First-principles data

- CsTiICl₂ [P4/mmm, tetragonal]: DFT-PBEsol density of states within about 0.4 eV of the Fermi level 0.619 states/eV per atom, spin polarisation near the Fermi level 98.15 %, largest spin moment on one atom 1.365 μB
- Bi₅SbTe₂Se₇, 2D slab: DFT-HSE06 ionization potential 6.11 eV
- Ta3SiC4 [P-43m], Ga substituting for Ta, 8.33% Ga: DFT-PBEsol density of states within about 0.4 eV of the Fermi level 0.488 states/eV per atom
- Pt2SeSTe2, sheet: DFT-r2SCAN (remark: doubtful: the cell and its end members may not have kept one structure) energy of mixing from PtSeTe and PtSTe as such sheets -2.034 meV/atom
- ordered Ge₁.₅Si₁.₅N₄ [Cc, monoclinic], In-on-Ge substitution (In_{Ge}) (site 3 of 3), 1 in 6: DFT-r2SCAN (remark: doubtful: it includes the strain energy of another functional's geometry) substitution energy 2.97 eV
- tetragonal Cu₂S, (001)-oriented surface, 13.0 Å film: PBEsol+D3(BJ) ionization potential 4.61 eV
- SiC [P63/mmc], neutral H interstitial, 48-atom cell: DFT-PBEsol largest shift of a host atom 0.192 Å
- zinc-blende SiGe [F-43m]: DFT-PBEsol volume 21.3 Å³ per atom